First-principles data

According to r2SCAN with semicore states, an O atom (bonded to 1 In and 2 Ga at 1.83 to 2.12 Å) in low-density non-crystalline InGaZnO4 (mass density 5.53 g/cm³) (defect-free, quenched sample 5) (remark: such values missed their lab check; a learned potential made the glass) has a ¹⁷O quadrupolar coupling constant C_Q of 3.13 MHz.